Simulation summary

| Formula | Symmetry | Case | Theory | Remark | Result |
|---|---|---|---|---|---|
| PbGe2Br6 | C2/m | - | r²SCAN+rVV10 | - | exfoliation energy per unit area 11.5 meV Å⁻²; exfoliation energy E_exf 56 meV/atom; exfoliation energy for a more favorable stacking order 11.9 meV Å⁻² |
| ferroselite (iron diselenide) | - | S-for-Se substitution | r²SCAN with HSE06 band edges | - | E(0/1+) - E_VBM 0.33 eV; E_CBM - E(0/1+) 1.26 eV |
| BaSr2Ga4 | Immm | (001) surface plane, Sr-terminated, with Ga beneath | r²SCAN | - | displacement of surface strontium atoms away from the middle of the slab 0.02 Å |
| Zn3GaAlSe6 | R3 | (11-20) surface, ending in GaAlSe3 over Zn2Se3, from the bulk band edges | HSE06 | - | E_vac − E_VBM 6.76 eV |
| Na3Ag3W2O6F6 | R-3 | - | r²SCAN with HSE06 band edges | only lower bounds | n-type pinning energy below the conduction band minimum 2.15 eV |
| AlGeS | R-3m | - | r²SCAN+rVV10 | - | Al–S nearest-neighbor distance 2.36 Å; Ge–Ge nearest-neighbor distance 2.37 Å |
| CsYP2O7 | P21/c | (010) surface, ending in O over O | r²SCAN | - | displacement of surface oxygen atoms away from the middle of the slab 0.11 Å |
| SrMn(SO4)2 | R-3 | (10-11) surface plane, O-terminated, with a half layer of Mn and O beneath, from the bulk band edges | HSE06 | - | E_vac − E_VBM 7.94 eV |